Simulation summary

NaBaLaBr6 (P3) by r²SCAN -> lowest q = 0 optical phonon frequency ν_opt (minus sign if imaginary) 54.52 cm⁻¹